When tetragonal TaRh in #123 is calculated with r²SCAN, the density ρ is 15.04 g/cc, the average nearest-neighbour interatomic distance is 2.786 angstrom, the unit-cell edge length a is 2.860 angstrom, the c lattice constant is 3.833 angstrom and the ⟨d⟩ from the Rh site to its 12 NNs is 2.811 angstrom.
We ran PBEsol on chalcopyrite AgGaS₂ in #122 and found that its elastic stiffness coefficient c44 is 27.03 GPa, its ν (Hill average) is 0.362, its polycrystalline longitudinal sound velocity is 4.607 km/s, its transverse elastic wave velocity in the polycrystal is 2.139 km/s and its θD^el is 260.3 K. Measurements on it find a C44 of 24.1 GPa (tetragonal, single crystal, 298 K), a Poisson's ratio of 0.37 and a Debye temperature of 255 K (T -> 0 K).
When triclinic Nb₂MoO₈ in #1 (+2.4% biaxial strain in the (001) plane) is calculated with PBEsol (remark: without LO-TO splitting), the maximum zone-center phonon frequency (no LO-TO splitting) is 943 cm-1.
When rhombohedral Ga₃AlP₂Sb₂ in #160 (+1.2% uniaxial strain along [11-20]) is calculated with HSE06, the calculated minimum direct band gap is 0.174 eV.